1. Y$_{2}$AuAl$_{6}$Ge$_{4}$ in R$\bar{3}$m: DFT (r2SCAN) magnetic moment per atom 0.00 μ_B/atom
2. MgZr$_{3}$C$_{2}$ in P6$_{3}$/mmc, (0001) slab: DFT (r2SCAN) (remark: on the Zr side of (0001), next to Zr) activation barrier E$_{a}$ for N$_{2}$(ads) dissociation calculated with the r2SCAN functional 1.13 eV, adsorption energy ΔE$_{ads}$ of N$_{2}$ dissociated into neighboring fragments, calculated with r2SCAN -4.73 eV, DFT-r2SCAN transition-state energy for bond cleavage in N$_{2}$ -1.575 eV
3. IrP3O9 in P-1: DFT (r2SCAN) magnetic moment per atom 0.00 μ_B/atom
4. MgHgZn$_{2}$Se$_{4}$ in I$\bar{4}$: DFT (r2SCAN) B$_{0}$ 57 GPa
5. Re2N in P63/mmc: DFT (LDA) magnetic moment per atom 0.00 μ_B/atom
6. BeGeAsP in Cc: DD-r2SCANH with spin-orbit coupling calculated bandgap energy 1.34 eV
7. K$_{4}$BaI$_{6}$ in Cmcm, (130) slab: r2SCAN+rVV10 valence band maximum below the vacuum level 5.63 eV
8. ZnTaO$_{4}$ in P$\bar{1}$: hybrid DFT (HSE06) calculated bandgap energy 4.39 eV